DFT results

| Formula | Symmetry | System | Method | Remark | Result |
|---|---|---|---|---|---|
| HfZrO4 | P21 | As on Zr's site, an ordered alloy | DD-RSH-CAM | this method missed its lab check | highest stable charge 1 e; lowest stable charge -1 e |
| α-GeTe | #160 | tin atom occupying a tellurium lattice site | HSE06 | this method missed its lab check | highest stable charge 0.00 e; lowest stable charge -2 e |
| Ge4Se3S | P-1 | interstitial F, an ordered alloy | DD-RSH-CAM | a lower state may be missing; this method missed its lab check | highest stable charge 1 e; lowest stable charge -1 e |
| alpha-Ga2O3 | #167 | phosphorus atom occupying a gallium lattice site | DD-RSH-CAM | a further charge may be stable | highest stable charge 2 e; lowest stable charge 0.00 e |
| 3R-MoS2 | R3m | Na on Mo's site | r²SCAN+rVV10 with HSE06 band edges | - | highest stable charge 0.00 e |
| YAG (Y3Al5O12) | - | tungsten atom occupying an aluminum lattice site, Wyckoff 16a site, 6-fold coordinated by O, mean neighbour distance 1.92 Å | r²SCAN with HSE06 band edges | - | highest stable charge 3 e |
| α-AlF3 | - | beryllium atom occupying an aluminum lattice site | r²SCAN with HSE06 band edges | a further charge may be stable; this method missed its lab check | highest stable charge 0.00 e; lowest stable charge -1 e |
| zinc-blende AlAs | - | lithium atom occupying an aluminum lattice site | r²SCAN with HSE06 band edges | a further charge may be stable | highest stable charge 0.00 e; lowest stable charge -2 e |